When a Zr atom (bonded to 1 N at 1.95 Å and 6 O at 2.12 to 2.37 Å; bonded to the added N; 1.5 Å into the orthorhombic Hf0.5Zr0.5O2 from the interface) at an O vacancy with added N (charge -1; 0.8 Å into the orthorhombic Hf0.5Zr0.5O2 from the interface) in a stack of orthorhombic-phase (100) Hf0.5Zr0.5O2 on top of a-SiO2 is calculated with HSE06 ΔSCF (remark: atoms' shifts narrowly missed their lab check; one small model of the interface; the alloy is an ordered stand-in), the core-level Zr 3d binding-energy shift (relative to the mean line inside the orthorhombic Hf0.5Zr0.5O2 without the defect) is -1.43 eV.

When a fluorine–lanthanum defect pair (F_O–La_Hf) in HfZrO4 [Pc, no. 7] (polar orthorhombic phase, Hf and Zr in alternate (001) planes, charge -2, on the O site with 2 Zr at 2.04 to 2.16 Å and 1 Hf at 2.13 Å, atom: Zr with 6 O at 2.10 to 2.54 Å and 1 F at 2.17 Å, 2.2 Å from the defect) is calculated with PBEsol ΔSCF on r2SCAN geometries (remark: such values missed their lab check, which had only other elements), the core-level Zr 3d binding-energy shift (relative to the perfect crystal) is -1.64 eV.